1. rhombohedral PtCoOSe (space group R3m), under biaxial strain of -2.4% in the (10-10) plane: PET-OMAD-S (machine-learned potential) strain energy per atom 16.52 meV/atom, mean in-plane stress σ_∥ (positive = tensile) -8.193 GPa